Simulation summary

VSn2Se6 (space group R-3) by DFT-LDA (remark: not the ground state; doubtful) → calculated band gap 0.00 eV
Pd$_{4}$P (space group I4$_{1}$/a), (110) face, 7.2 Å thick layer by hybrid DFT (HSE06) (remark: doubtful: it includes the strain energy of another functional's geometry) → surface energy 1.26 J/m2
La$_{6}$Rh$_{2}$CoPt (space group R3) by HSE12s → density of states within about 0.4 eV of the Fermi level 0.597 states/eV per atom
YMnNiGe$_{2}$ (space group I-4m2) by DFT (r2SCAN) → density of states within about 0.2 eV of the Fermi level 0.355 states/eV per atom, spin polarisation near the Fermi level -3.92 %, largest spin moment on one atom 3.662 μB
Rb2YScSe4 (space group P2/m), Lu substituting for Sc, 1 in 4 by DFT (PBEsol) → calculated widest gap near the Fermi level 1.528 eV, calculated gap between filled and empty levels 1.528 eV
half-Heusler HoPdBi by PBEsol+SOC → calculated band gap 0.00 eV
SrZnF4 (space group I41/a), (001) surface, 5.8 Å film by DFT (PBEsol) → ionization potential 7.98 eV
AuCuGa2O4 (space group P-6m2), (11-20) surface, 4.5 Å film by hybrid DFT (HSE06) → surface energy 1.01 J/m2
Y$_{4}$AlSiNO$_{8}$ (space group P2$_{1}$/c), substitutional C impurity at the N site, substitution level 1/4 by DFT (PBEsol) → net spin moment of the cell 1 μB, largest spin moment on one atom 0.397 μB
InGa$_{3}$Al$_{2}$N$_{6}$ (space group P31m), (10-10) face, 14.5 Å thick layer by MVS → ionization potential 6.29 eV
PdNiCu4 (space group P4/mmm), (101) surface, 10.2 Å film by DFT (PBEsol) → density of states within about 0.2 eV of the Fermi level 0.615 states/eV per atom
Ti$_{2}$ZnN MAX phase by MS-PBEl → density of states within about 0.4 eV of the Fermi level 0.499 states/eV per atom
BaWN$_{3}$ (space group C2/m), (001) face, 12.4 Å thick layer by DFT (r2SCAN) → electron affinity 1.87 eV
Zr$_{2}$AgS$_{4}$ (space group I4$_{1}$/amd) by AM05 → density of states within about 0.4 eV of the Fermi level 0.385 states/eV per atom
Y3ScO6 (space group R-3) by DSH → calculated widest gap near the Fermi level 7.380 eV, calculated gap between filled and empty levels 7.380 eV
SrCaPtAu, (110) surface slab, about 8 Å thick, with silver in place of the outermost gold by DFT (r2SCAN) (remark: doubtful: the k-mesh, or the interpolation on it, may be too coarse) → work function 2.82 eV
ordered In$_{0.25}$Al$_{0.75}$P$_{0.75}$As$_{0.25}$ (space group Pmm2), neutral Al vacancy defect (site 3 of 3), 32-atom simulation cell by DFT (PBEsol) → calculated widest gap near the Fermi level 1.125 eV, calculated gap between filled and empty levels 0.000 eV
CaHgBr$_{2}$ (space group R-3m), (11-20) face, 10.4 Å thick layer by DFT (PBEsol) → calculated smallest direct gap 2.405 eV
ordered Ta$_{0.75}$Nb$_{0.25}$Co$_{2}$ (space group P-4m2), substitutional Zr impurity at the Ta site (next to 12 Co and 4 Ta), substitution level 1/6 by PET-OMat-S (machine-learned potential) → substitution energy -0.18 eV
Ti$_{6}$Co$_{5}$Cu (space group Immm), substitutional Pt impurity at the Co site (site 2 of 3), substitution level 1/10 by MACE-MPA-0 (machine-learned potential) → substitution energy -0.82 eV
CoAuSn$_{6}$ (space group R-3), substitutional Pd impurity at the Au site, substitution level 1/4 by r²SCAN+SOC → density of states within about 0.4 eV of the Fermi level 0.516 states/eV per atom
ordered W$_{0.5}$Mo$_{0.5}$STe (space group Pm), substitutional As impurity at the Te site (site 2 of 4), substitution level 1/8 by rVV10 → substitution energy 0.57 eV
Ga$_{6}$PAs$_{3}$Sb$_{2}$ (space group C2), substitutional In impurity at the Ga site (next to 2 As, 1 P and 1 Sb), substitution level 1/24 by DFT (r2SCAN) → calculated widest gap near the Fermi level 0.551 eV, calculated gap between filled and empty levels 0.551 eV
La2OS2, (010) film, about 8 Å thick (on the ordered crystal's own axes), with Te for the outermost S by DFT-LDA → ionization potential 4.45 eV